Computed values

Cu2Sc2Ba3O5S2 (space group #139) by MACE-MPA-0 (machine-learned potential) → wavenumber of the lowest-lying optical phonon at the Brillouin zone centre (negative if imaginary) 14.30 1/cm
Cs4SeTe (space group R-3m) by HSE06 → calculated minimum direct band gap 2.750 eV